| Crystal | Symmetry | System | Theory | Remark | Mean electron mass [electron masses] |
|---|---|---|---|---|---|
| 24H-CdI2 | P3m1 | sheet, 1 layer | PBE+D3(BJ) | - | 0.47 |
| boron nitride | P-6m2 | nanosheet, 3 monolayers | LDA | - | 0.51 |
| ordered PbCd₀.₅Hg₁.₅SeTe₂ | Cm | - | r2SCAN | - | 0.24 |
| ordered PbSe₀.₁₂₅S₀.₃₇₅Te₀.₅ | R-3m | - | PW91 | - | 0.13 |
| CdMg₄ZnO₆ | P1 | - | PBE+D3 | - | 0.29 |
| ordered Sn₀.₅Ge₀.₅Se₀.₇₅S₁.₂₅ | - | nanosheet | SCAN | - | 0.38 |
| BaSrTiSnO₆ | Pmmm | - | LDA | - | 0.40 |
| InGaP2N4O2 | P1 | - | revPBE | - | 0.43 |
| ordered AlTe₀.₅Se₀.₃₇₅S₀.₁₂₅ | - | nanosheet | LDA | - | 0.40 |
| α-germanium selenide | - | - | LDA | doubtful: the gap is so narrow that the bands may be inverted | 0.19 |
| orthorhombic silicon diphosphide | Pbam | nanosheet, 1 layer thick | r²SCAN+D3(BJ) | - | 0.26 |
| ordered Hf₀.₅Zr₀.₅NCl | C2/m | nanosheet, 1 layer thick | PBE+D3(BJ) | - | 0.61 |